Computed values

thermal ALD of PtSi on Si-terminated PtSi(011) (axes b < a < c) from Pt(PF3)4, then SiH3CH3, doses: 10 Pa for 2 s then 100 Pa for 10 s, with 5 s purges
functional: a mean-field microkinetic model on rev-vdW-DF2 (worse than guessing on published processes)
remark: this model missed its lab check; growth from the precursor alone may be false; saturation is unsure, as dense layers rebuild the surface; no growth of PtSi, with solid C favoured; that may be false, as this functional puts deposition too far uphill
net Pt growth per cycle (200 °C): 0.00 atoms/nm²
net Si growth per cycle (200 °C): 0.00 atoms/nm²
net Pt growth per cycle (300 °C): 0.00 atoms/nm²
net Si growth per cycle (300 °C): 0.00 atoms/nm²
net Pt growth per cycle (400 °C): 0.00 atoms/nm²
net Si growth per cycle (400 °C): 0.00 atoms/nm²